Calculated properties

At the r²SCAN level, LaAgIn (space group P-6m2) shows a mean Bader basin volume V_Bader of La of 24.3 Å3, a mean Bader basin volume V_Bader of Ag of 26.6 Å3 and a mean Bader basin volume V_Bader of In of 28.8 Å3.
At the r²SCAN level, Pr3Si2S8I (space group C2/c) shows an energy separation between the two highest valence bands of 0.06 eV.
At the r²SCAN level, Al3NiY3Si2 (space group P-62m) shows a number of electrons in occupied 4d states per Y atom of 2.3, a band center ε_4d − EF of occupied Y states of -2.64 eV, a number of electrons in occupied 3d states per Ni atom of 8.9, a band center ε_3d − EF of occupied Ni states of -2.33 eV, a number of electrons in occupied 3p states per Al atom of 2.2 and a band center ε_3p − EF of occupied Al states of -3.49 eV.
At the r²SCAN level, Heusler Zn2AuCu shows a spectral position of the reflectivity minimum of 520 nm and a reflectance at the local minimum of the reflection spectrum of 39 %.
At the r²SCAN level, BaCuSn2S4 (space group Cmcm) shows a mean Bader basin volume V_Bader of Ba of 26.6 Å3, a mean Bader basin volume V_Bader of Cu of 13.2 Å3, a mean Bader basin volume V_Bader of Sn of 20.0 Å3 and a mean Bader basin volume V_Bader of S of 27.1 Å3.
According to r²SCAN shifted to the HSE06 gap, CrYS3 (space group Pnma) has a RI at 589 nm (along a) of 3.78, a b-axis refractive index at 589 nm of 4.05 and a refractive index n in the crystallographic c direction at λ = 589 nm of 3.49.
At the r²SCAN level, Sc2Zr8O19 (space group P-4m2) shows an electron effective mass of 1.10 m0.
At the r²SCAN+U shifted to the HSE06 gap level, SrFeP2O8 (space group P-1) shows a RI at 589 nm (57° from the c axis) of 1.24, a real part of the refractive index at 589 nm with the electric field 34° off the b axis of 1.65 and a RI at 589 nm (vibration direction 10° from a) of 2.07.
At the r²SCAN level, Ga6RuLa2 (space group Fm-3m) shows a mean atomic volume of 19.9 Å³/atom.
According to r²SCAN+rVV10, UTl2KBr8 (space group P2/m) has a VB1–VB2 splitting in the spin channel of the VBM of 0.00 eV.
According to r²SCAN+rVV10, C6H16MgO8 (space group P21/c) has a computed smallest direct gap of 5.97 eV.
At the r²SCAN level, Th2Ru6C5 (space group P4/mbm) shows a mean ε2 over 800–2500 nm (interband only, no Drude term) of 34.
According to r²SCAN+rVV10, CuIn2PSe2 (space group I-4m2) has an In quadrupolar coupling constant CQ (absolute value) of 83.5 MHz, a maximum indium nuclear quadrupole resonance (NQR) frequency of 12.8 MHz, a zz component of the P electric-field-gradient tensor in its principal axis system of 0.29 ×10²¹ V/m², a (Vxx − Vyy)/Vzz at the P site of 0.00, a zz component of the Se electric-field-gradient tensor in its principal axis system of -15.2 ×10²¹ V/m² and a (Vxx − Vyy)/Vzz at the Se site of 0.56.
At the r²SCAN level, Ca2Ag7 (space group Cmcm) shows a worst-axis ρ0λ of 18.6 ×10⁻¹⁶ Ω m².
According to HSE, Mo2NpK3O10 (space group P-1) has a computed smallest direct gap of 3.96 eV.
According to r²SCAN, HfRuGa (space group P-62m) has a Fermi-level density of states of 0.27 per eV per atom.
According to r²SCAN, BiPd4Mg3 (space group R-3m) has a plasma frequency of 4.90 eV, a Fermi-surface rms average of vF of 7.32 ×10⁵ m/s, a resistivity–mean free path product (ρλ) of 16.0 ×10⁻¹⁶ Ω m², a min. plasma freq. of 4.29 eV, a largest intraband plasma frequency of 5.18 eV and a best-axis ρλ of 14.5 ×10⁻¹⁶ Ω m².
At the r²SCAN+rVV10 level, SrPb2SnBr8 (space group P2/m) shows a distance between the nearest tin and bromine atoms of 2.96 angstrom, a distance between the nearest lead and bromine atoms of 3.02 angstrom and a distance between the nearest strontium and bromine atoms of 3.04 angstrom.
According to r²SCAN+rVV10, Rb2KNpCl6 (space group P21/c) has a hull distance of 36 meV per atom, a crystal binding energy relative to isolated atoms of 3.93 eV per atom, a mass per unit volume of 3.33 g/cm³ and an energy of formation including the spin-orbit interaction of -2.365 eV per atom.
At the r²SCAN level, Nb4AmNaO12 (space group I4/mmm) shows an electron effective mass of 13.00 m0.
According to HSE, Ag3GeP7 (space group P21/m) has a computed band gap of 0.77 eV.
At the r²SCAN+U level, Cu2Mn3CrP6O24 (space group P1) shows an electron effective mass at 2° from the b axis of 2.5 m0, a me* (18° from a*) of 12 m0 and an electron effective mass me* at 2° from the (001) normal of 36 m0.
At the r²SCAN level, Rh4Ca3Si4 (space group I-43m) shows a spectral reflectance R(λ) at 450 nm of 44 %, a spectral reflectance R(λ) at 550 nm of 45 %, a spectral reflectance R(λ) at 633 nm of 42 % and a spectral reflectance R(λ) at 650 nm of 44 %.
According to r²SCAN+rVV10, C10H14MgN4O8 (space group P-1) has a distance between the nearest oxygen and hydrogen atoms of 0.97 angstrom, a distance between the nearest carbon and hydrogen atoms of 1.08 angstrom, a distance between the nearest carbon and oxygen atoms of 1.25 angstrom, a N–N nearest-neighbor distance of 1.32 angstrom, a distance between the nearest carbon and nitrogen atoms of 1.33 angstrom and a distance between the nearest magnesium and oxygen atoms of 2.04 angstrom.